First-principles data

HSE06 ΔSCF on r2SCAN+rVV10 geometries run on (101) surface of α-cristobalite SiO2 with a single-silanol density of 4.9 nm⁻², surface O atom (bonded to Si, and to V of the adsorbate; level with the adsorbate-free surface's top heavy atom) beside the adsorbed product of the step O-VOCl2* + H → O-VOCl* + HCl (earlier: VOCl3 binds at O-H and loses Cl as HCl), areal coverage of 0.61 per square nanometer (remark: its lab check passed, but had no case like this; the product may have lower forms) finished: O 1s core ionization energy (relative to the vacuum level of the surface with no adsorbate, calibrated using one experimental peak) = 536.94 eV, ΔE_B(O 1s) relative to the substrate line = -1.01 eV